DFT results

| crystal | space group | case | functional | remark | result |
|---|---|---|---|---|---|
| gas-phase ion-pair formation e⁻ + C4F10 → n-C4F9⁺ + F⁻ + e⁻ | - | parent molecule: decafluorobutane | r²SCAN-D4//ωB97X-D3(BJ) | not checked against measurements | thermodynamic threshold energy at 0 K 10.80 eV |
| gas-phase dissociation CuCl(vtms)⁻ → Cu(vtms) + Cl⁻ | - | vtms: vinyltrimethylsilane | ωB97M-V//ωB97X-D3(BJ) | not checked against measurements | dissociation energy at 0 K 2.31 eV |
| amorphous InGaZnO_x (In/Ga/Zn molar ratio 4/1/1) | - | O atom (bonded to 2 In and 1 Ga at 1.91 to 2.12 Å), defect-free, quenched sample 4 | LAK on r²SCAN geometries | such values missed their lab check; a learned potential made the glass | ¹⁷O quadrupolar coupling constant C_Q 3.05 MHz |
| *CH₃CH(CH₂)NC(CH₃)NCH(CH₃)CH₃ → *CH₃CH(CH₃)NC(CH₃)NC(CH₂)CH₃ + *H on the Co/Si-terminated CoSi(100) facet | - | - | r²SCAN+rVV10//rev-vdW-DF2 | not checked against measurements; the slab's lower magnetic state isn't used | ΔE of reaction with adsorbates at infinite separation -0.10 eV |
| ordered Hf₀.₅Zr₀.₅O₂ | P1̄ | Al replacing Zr, an ordered alloy | HSE06 hybrid DFT | - | nearest-neighbour distance d_NN of Al (neighbour: O), charge +1 1.81 Å; displacement of Al from the lattice site in charge state +1 0.47 Å; nearest-neighbour distance d_NN of Al (neighbour: O), charge -1 1.86 Å; displacement of Al from the lattice site in charge state -1 0.24 Å |
| one Au atom on free-standing monolayer 1H-MoTe2 with two Te vacancies, one in each face and as close as they can be | - | - | HSE06+rVV10 on r²SCAN+rVV10 geometries | the same calculation in r2SCAN+rVV10 missed its lab check | adsorption energy at the most stable site, relative to the isolated atom (positive = bound) 3.54 eV; relative energy of the permeation transition state (reference: isolated atom) -2.84 eV; relative energy of the deepest site (zero: adatom on pristine sheet) -2.29 eV; transition-state energy of through-layer migration, adatom on the pristine layer as reference -1.59 eV |
| amorphous SiO₂ network | - | reaction Si-O + NH3 → Si-NH2 + H-O of one molecule with one Si-O bond, at one 1.61 Å bond picked as typical, with the attacked Si bonded to 4 O, and the leaving O to 2 Si at an angle of 158° to the bond | r²SCAN+rVV10 | barely checked against measurements; a learned potential made the glass; probably about 0.2 eV too low, to judge by coupled cluster on molecules | E(TS) − E(free molecule) − E(empty glass) 1.70 eV |
| free-standing 2H-MoSe₂ ML with Ti at one Mo site and an H atom adsorbed beside it | - | - | dielectric-dependent range-separated hybrid r²SCAN | depends on the cell's size; the same atoms are lower as another defect; such values missed their lab check | (+/0) donor level above the valence band 0.15 eV; (+/0) donor level below the conduction band 2.28 eV; ε(+1/0) − E_vac -5.83 eV |
| Ge | - | substitutional Ni impurity, net spin 2 μB at charge 0 and 1 μB at charge -1 | r2SCAN meta-GGA | the spin is unsure; the carrier changes its orbital on the way; from an extrapolated curve; such barriers missed their lab check, and real ones can be far lower | classical barrier for hole capture at charge state -1 (configuration-coordinate diagram) 0.10 eV |
| Sc(cyclo[CCHCHCHCH])Cp adsorbed on Al/Sc-terminated Al3Sc(111) | - | - | optB88-vdW//rev-vdW-DF2 | the same calculation in rev-vdW-DF2 missed its lab check | formation energy relative to Sc(s), CH₄(g) and H₂(g) 7.89 eV |
| gas-phase dissociative ionization e⁻ + EtC≡CEt → CH3CH2CC + C2H5⁺ + 2 e⁻ | - | parent molecule: 3-hexyne | B2GP-PLYP-D3(BJ)//ωB97X-D3(BJ) | this method's mean absolute error is over its lab check's limit | thermodynamic threshold energy at 0 K 13.43 eV |
| sapphire (Al₂O₃) | - | P replacing Al, charge +1, spin 1/2, about C3 symmetry, nucleus: O with 1 P at 1.64 Å and 3 Al at 1.94 to 2.16 Å, 1.64 Å from the atom with the most spin, mean of 3 alike | HSE06 hybrid DFT | this charge is never the stable one | atomic p spin population ρ_p (PAW sphere) 0.039 electrons |
| RuSi | Pm-3m | free-standing 0.62 nm thick (110) film, 3 atomic layers, 300 K, current along [001] | PBEsol + non-self-consistent spin-orbit coupling on rescaled r²SCAN geometries | not checked against measurements | ballistic conductance per unit width for a Fermi level shift of -0.2 eV 7.91 G₀/nm; ballistic conductance per unit width for a Fermi level shift of -0.1 eV 7.88 G₀/nm; ballistic conductance per unit width for a Fermi level shift of +0.1 eV 7.95 G₀/nm; ballistic conductance per unit width for a Fermi level shift of +0.2 eV 7.57 G₀/nm |
| 2H-MoS₂ | - | W replacing Mo, 2H polytype, at the measured lattice, charge 0, atom: S with 1 W at 2.40 Å and 2 Mo at 2.41 Å, 2.4 Å from the defect | r²SCAN ΔSCF | such values missed their lab check, which had only other elements | S 2p binding energy shift with respect to the pristine bulk 0.06 eV; S 2p initial-state CLS vs. defect-free bulk 0.01 eV; final-state contribution to the S 2p core-level shift relative to the perfect crystal 0.05 eV |
| Rh | Fm-3m | dissolved Cu | r2SCAN meta-GGA | this method missed its lab check on differences between solutes | equilibrium vacancy-mechanism diffusion activation energy Q, measured from its lowest-energy site 3.46 eV |
| Ru(chd)(CO)3 adsorbed on Ru(0001) precovered with 7.5 O per nm² | - | 1.59 nm² cell, chd: 1,3-cyclohexadiene | rev-vdW-DF2 | - | shortest adsorbate-surface Ru-Ru bond length 2.67 Å; shortest C–Ru bond length between adsorbate and surface 1.95 Å; shortest O–Ru bond length between adsorbate and surface 2.18 Å; maximum Ru-C bond length within the adsorbate 2.27 Å; longest C-C bond length in the adsorbate 1.53 Å; maximum C-O bond length within the adsorbate 1.25 Å |